Computed values

Formula & Symmetry & Functional & Calculated band-gap energy [eV] \\
\hline
ordered MoS$_{0.5}$Se$_{0.5}$Te & P3m1 & DFT-LDA & 0.27 \\